First-principles data

formula  symmetry  system  functional  remark  specific surface energy [J m-2]
HfCoAl2  Cmcm  (001) surface, 16.5 Å film  HISS  doubtful: it includes the strain energy of another functional's geometry  2.32